Calculated properties

## Mg2InHf3Ir6 (space group Immm)
r2SCAN meta-GGA results
mean interatomic distance between indium and its 8 nearest neighbouring atoms: 2.802 Å